## ordered Y3ZnAl0.5In1.5 (I4mm)
r2SCAN+SOC results
volume: 24.7 Å^3/atom

## Zr2N (I4_1/amd)
DFT-LDA results
remark: doubtful: it includes the strain energy of another functional's geometry
E_f: -1.53 eV atom⁻¹

## Hf2In (P6_3/mmc)
BEEF-vdW results
mean density of states in a window of roughly ±0.4 eV centred on E_F: 1.006 states/eV per atom
highest phonon frequency at q = 0 for the cell used in the calculation: 172.8 cm-1

## Ba2V2Se2OF2 (I4/mmm)
SevenNet-0 (machine-learned potential) results
remark: not the ground state; without LO-TO splitting
highest phonon wavenumber at q = 0 (without LO–TO splitting): 232 cm-1

## SrMgCuSi2 (I-4m2)
PET-OMat-S (machine-learned potential) results
volume: 19.8 Å^3/atom

## LaCu2P2 (I4/mmm)
SCAN results
volume: 17.0 Å^3/atom

## VNbC2 (I4_1/amd)
PET-OMat-S (machine-learned potential) results
E_f: -0.43 eV atom⁻¹

## Al3PAs2 (Imm2)
PET-OMat-S (machine-learned potential) results
B_0: 72 GPa